Computed values

Q: What does HSE06-D3(BJ)//r2SCAN+rVV10 give for the reaction O-H* + SiMe3(NHSiMe3) + MeNH2 → O-SiMe3* + SiMe3(NH2) + MeNH2 (first ligand exchange) on α-cristobalite SiO2(101) with 4.9 single silanols per nm² (1.63 nm² cell) (remark: r2SCAN+rVV10 missed its lab check on barriers; a higher saddle may lie on the way; a lower path may exist; the saddle covers only a later part of the step)?
A: The E(TS) − E(adsorbed reactants) is 0.90 eV, the transition-state energy relative to the separated reactants is -0.91 eV and the largest energy rise from any state to any later state along the reaction coordinate, including product desorption is 1.02 eV.